Computed values

Formula  Space group  Case  Theory  Atomic volume [Å^3/atom]
Al2Ga2PAs2Sb  Amm2  1 + 1 superlattice  GFN1-xTB (tight binding)  23.5
Co2NiPdGeSi3  Pm  1 + 1 superlattice  SevenNet-0 (machine-learned potential)  13.0